We ran DFT-r2SCAN on Hf4Cr2ZnCd [Pmmm] (superlattice period 2 + 2) and found that its mean bond length at the Cd site for 14-fold coordination is 3.138 Å.